formula, symmetry, case, method, remark, result
NbGaO₄, "C2/m, no. 12", "Ti substitutional on Nb (TiNb), in the growth that favours it most", r2SCAN with HSE06 band edges, -, formation energy at the VBM for charge state 0 2.03 eV; formation energy at the VBM for charge state -1 3.28 eV
Ga₄BaO₇, "Pmn2₁, no. 31", "La substitutional on Ba (LaBa), in the growth that favours it most", r2SCAN with HSE06 band edges, -, formation energy at the VBM for charge state +1 -2.63 eV; formation energy at the VBM for charge state 0 1.92 eV; formation energy at the VBM for charge state -1 6.50 eV
tetragonal TiBaO₃, "P4mm, no. 99", "P substitutional on O (PO), site 1b at 0.5 0.5 0.04, in the growth that favours it most", r2SCAN with HSE06 band edges, "further charges may be stable; By its imaginary polar vibration the perfect crystal would distort at 0 K, and these numbers are for the undistorted form", formation energy at the VBM for charge state +3 -3.76 eV; formation energy at the VBM for charge state +1 1.58 eV; formation energy at the VBM for charge state 0 4.17 eV; formation energy at the VBM for charge state -1 6.43 eV
K₂GeI₆O₁₈, "R3̄, no. 148", "Al substitutional on Ge (AlGe), in equilibrium with the phases into which the crystal would decompose", r2SCAN with HSE06 band edges, -, formation energy at the VBM for charge state 0 0.70 eV; formation energy at the VBM for charge state -1 1.54 eV
calcite-type ScBO₃, -, "B self-interstitial (Bᵢ), in the growth that favours it most", r2SCAN with HSE06 band edges, -, formation energy at the VBM for charge state +3 -7.81 eV; formation energy at the VBM for charge state +2 -3.19 eV; formation energy at the VBM for charge state +1 -0.32 eV; formation energy at the VBM for charge state -1 10.05 eV
AuAgO₂, "P2₁/c, no. 14", "Gd substitutional on Ag (GdAg), in equilibrium with the phases into which the crystal would decompose", r2SCAN with HSE06 band edges, further charges may be stable, formation energy at the VBM for charge state +2 0.93 eV
Hf₃O₃N₂, "Cmcm, no. 63", "N antisite on the O site (NO), site 4c at 0 0.75 0.25, in the growth that favours it most", r2SCAN with HSE06 band edges, further charges may be stable, formation energy at the VBM for charge state -1 2.37 eV
AlGaCu₂Se₄, "I4̄2m, no. 121", "Mn substitutional on Cu (MnCu), in the growth that favours it most", r2SCAN with HSE06 band edges, further charges may be stable, formation energy at the VBM for charge state +1 -0.22 eV
VGaO₄, "Cmcm, no. 63", "Gd substitutional on Ga (Gd_Ga), in the growth that favours it most", r2SCAN with HSE06 band edges, -, formation energy at the VBM for charge state 0 1.66 eV
Ga₄CdSb₄Se, "R3m, no. 160", "Mn substitutional on Ga (MnGa), site 3a at 0 0 0.4, in the growth that favours it most", r2SCAN+rVV10 with HSE06 band edges, further charges may be stable, formation energy at the VBM for charge state -1 0.83 eV
alpha-quartz GeO₂, "P3₁21, no. 152", "Al substitutional on Ge (AlGe), in the growth that favours it most", r2SCAN with HSE06 band edges, -, formation energy at the VBM for charge state -1 4.42 eV
Hf₃Ba₄O₁₀, "I4/mmm, no. 139", "Ba self-interstitial (Baᵢ), in the growth that favours it most", r2SCAN with HSE06 band edges, -, formation energy at the VBM for charge state +2 -3.67 eV
Nb₃CuO₈, "P2₁/c, no. 14", "Cu antisite on the Nb site (CuNb), site 4e at 0.25 0.75 0.42, in the growth that favours it most", r2SCAN with HSE06 band edges, further charges may be stable, formation energy at the VBM for charge state -3 2.00 eV; formation energy at the VBM for charge state -4 3.00 eV
Ta₂Bi₄O₁₁, "P1̄, no. 2", "Sn substitutional on Bi (SnBi), site 2i at 0.07 0.05 0.32, in the growth that favours it most", r2SCAN with HSE06 band edges, -, formation energy at the VBM for charge state +1 -0.13 eV
Ba₂Si₃O₈, "P2₁/c, no. 14", "Ba self-interstitial (Baᵢ), in the growth that favours it most", r2SCAN with HSE06 band edges, further charges may be stable, formation energy at the VBM for charge state +2 -4.83 eV; formation energy at the VBM for charge state +1 0.21 eV
Sc₄Ba₃O₉, "R3̄m, no. 166", "K substitutional on Ba (KBa), site 6c at 0 0 0.42, in the growth that favours it most", r2SCAN with HSE06 band edges, -, formation energy at the VBM for charge state 0 1.28 eV